Simulation summary

[optB86b-vdW] VGeSe4 (space group P-3m1), 2 + 2 superlattice (remark: doubtful: the average over energy may be far from the value at the Fermi level itself, and can even change the other way): density of states within about 0.4 eV of the Fermi level = 0.533 states/eV per atom